Calculated properties

At the r²SCAN on HSE06 geometries level, an indium–hydrogen defect pair (In(Sn)–H(i)) in tetragonal rutile SnO2 (charge +1, spin 1/2, about C1 symmetry, nucleus: In with 6 O at 2.06 to 2.31 Å, part of the defect, 2.3 Å from the atom with the most spin) shows a quadrupole coupling eQVzz/h of ¹¹⁵In of 201 MHz and a net spin on the atom (in its Voronoi cell) of -0.005 electrons.
According to rev-vdW-DF2//r²SCAN+rVV10, RuCp2 adsorbed on chlorinated α-Al2O3(0001), with 5.1 terminal Cl and 5.1 bridging OH per nm² (coverage 0.73 per nm², intact) (remark: not checked against measurements) has an adsorption energy (negative if bound) of -0.29 eV.
At the DD-PBE0 on HSE06 geometries level, a nitrogen–silicon defect pair (N(O)–Si(La)) in hexagonal La2O3 (charge -1, spin 1/2, on the O site with 4 La at a mean 2.39 Å, about C1 symmetry, nucleus: La with 7 O at 2.40 to 2.91 Å, 3.81 Å from the atom with the most spin) (remark: this charge is never the stable one; the cell is far too small for this state; the isotropic part lacks core polarization) shows an isotropic ¹³⁹La hyperfine coupling a of 32.1 MHz and an axial ¹³⁹La hyperfine coupling b (A∥ = a + 2b) of 10.6 MHz.
At the PBEsol on HSE06 geometries level, a silicon–vacancy defect pair (Si(Ga)–V(P)) in 3C-GaP (charge -1, spin 1/2, about C1 symmetry, nucleus: Ga with 4 P at 2.36 to 2.37 Å, 3.99 Å from the atom with the most spin) (remark: a lower, rearranged state exists; the isotropic part lacks core polarization) shows an isotropic ⁶⁹Ga hyperfine coupling a of 130 MHz and an axial ⁶⁹Ga hyperfine coupling b (A∥ = a + 2b) of 5.82 MHz.
According to r²SCAN+rVV10, a single Nb adatom on Ru(0001), with a quarter layer of O in hcp hollows (2×2) (allowing chemical reaction with the surface) (remark: this method missed its lab check; it reacts with the surface, and a lower structure may well be missing; the slab's magnetism may be an artefact) has a binding energy against the free atom (positive if bound) of 7.26 eV.
At the RPBE//r²SCAN+rVV10 level, the etch reaction AgCl(s) + THF(g) → AgCl(THF)(g) of AgCl (bulk) (space group Fm-3m) (remark: only r2SCAN+rVV10 has a lab check's verdict) shows an overall reaction energy per atom removed of 0.37 eV.
At the collision-limit rate theory on CCSD(T)//ωB97X-D3(BJ) level, Ta(CH3)2I3 + Al(CH3)3 → Ta(CH3)3I2 + Al(CH3)2I (gas-phase ligand exchange) (remark: not checked against measurements; no saddle was found, and the real rate may be far lower; one step's saddle wasn't found in DFT) shows a log10 of an upper bound on the rate constant in cm³ molecule⁻¹ s⁻¹ (100 °C, high-pressure limit) of -9.6, a log10 of an upper bound on the rate constant in cm³ molecule⁻¹ s⁻¹ (200 °C, high-pressure limit) of -9.5, a log10 of an upper bound on the rate constant in cm³ molecule⁻¹ s⁻¹ (300 °C, high-pressure limit) of -9.5 and a log10 of an upper bound on the rate constant in cm³ molecule⁻¹ s⁻¹ (400 °C, high-pressure limit) of -9.4.
According to transition-state theory on r²SCAN+rVV10, an isolated Ag adatom on Cu(100) under 3% biaxial tensile strain (remark: not checked against measurements; the prefactor is assumed, and may be tenfold off) has a rate per path of exchange with a surface atom (25 °C) of 0.033 s⁻¹, a rate per path of exchange with a surface atom (100 °C) of 20 s⁻¹, a rate per path of exchange with a surface atom (250 °C) of 31000 s⁻¹ and a rate per path of exchange with a surface atom (400 °C) of 1.8e+06 s⁻¹.